Computed values

Q: What does r²SCAN-L give for VMnRu2 (space group P4/mmm) (remark: doubtful: it includes the strain energy of another functional's geometry)?
A: The heat of formation is -0.2 eV per atom.

Q: What does BLYP give for VPd2Au (space group P4/mmm)?
A: The heat of formation is -0.2 eV per atom.

Task: estimate the r²SCAN+D3(BJ) result for vacancy-ordered double perovskite Rb2SeBr6 (space group Fm-3m) (remark: doubtful: it includes the strain energy of another functional's geometry).
Answer: heat of formation -1.3 eV per atom

Task: estimate the r2SCAN result for ordered K0.5Na0.5H2N (space group Pm).
Answer: heat of formation -0.4 eV per atom

Task: estimate the PET-MAD-S 1.6 (machine-learned potential) result for Mg2PtZn (space group P4/mmm).
Answer: heat of formation -0.5 eV per atom

Q: What does LDA give for CaMgRb2I6 (space group Pm) (remark: doubtful: it includes the strain energy of another functional's geometry)?
A: The heat of formation is -1.7 eV per atom.

Q: What does MACE-MPA-0 (machine-learned potential) give for ordered Cd0.2Zn0.8Se0.8Te0.2 (space group Cm)?
A: The heat of formation is -0.7 eV per atom.

Task: estimate the SevenNet-l3i5 (machine-learned potential) result for Rh3Al (space group P4/mbm).
Answer: heat of formation -0.5 eV per atom

Q: What does PET-OMat-S (machine-learned potential) give for AgSi (space group P21/m)?
A: The heat of formation is 0.3 eV per atom.

Q: What does HSE06 give for WPt4 (space group I4/m)?
A: The heat of formation is -0.3 eV per atom.

Q: What does LDA give for NbMn4Al (space group F-43m) (remark: doubtful)?
A: The heat of formation is -0.2 eV per atom.

Task: estimate the LDA result for HfPd5 (space group Cmmm) (remark: doubtful: it includes the strain energy of another functional's geometry).
Answer: heat of formation -0.6 eV per atom

Q: What does r²SCAN+D3(BJ) give for ordered Zn0.5Cd0.5S0.25Se0.25Te0.5 (space group Fmm2) (remark: doubtful: it includes the strain energy of another functional's geometry)?
A: The heat of formation is -0.6 eV per atom.

Task: estimate the RPA@r²SCAN result for CuNbVO6 (space group P1) (remark: doubtful: it includes the strain energy of another functional's geometry).
Answer: heat of formation -2.1 eV per atom

Q: What does r2SCAN give for ordered In0.25Ga0.75P0.25Sb0.75 (space group Pmm2)?
A: The heat of formation is -0.3 eV per atom.

Task: estimate the MACE-MPA-0 (machine-learned potential) result for Hg4Zn2S3Se3 (space group P3m1).
Answer: heat of formation -0.3 eV per atom

Task: estimate the HSE06 result for ordered Mg0.25Hg0.25Zn0.5Se (space group I-42m).
Answer: heat of formation -0.9 eV per atom

Q: What does LDA give for Hg6S5Se (space group C222) (remark: doubtful: it includes the strain energy of another functional's geometry)?
A: The heat of formation is -0.3 eV per atom.

Q: What does PBEsol give for RbBrF2 (space group R-3m)?
A: The heat of formation is -1.8 eV per atom.

Q: What does HSE06 give for CsRbO (space group F-43m)?
A: The heat of formation is -0.9 eV per atom.

Task: estimate the MACE-MPA-0 (machine-learned potential) result for InAl2BAs4 (space group R3m).
Answer: heat of formation -0.1 eV per atom

Q: What does PBEsol give for ordered SrMgPtSi1.5Ge0.5 (space group C2)?
A: The heat of formation is -0.7 eV per atom.

Task: estimate the r²SCAN+SOC result for Ga6N2P2SbAs (space group P1) (remark: doubtful: it includes the strain energy of another functional's geometry).
Answer: heat of formation -0.3 eV per atom

Task: estimate the PBEsol result for Sc4TiN4 (space group I4/m).
Answer: heat of formation -1.8 eV per atom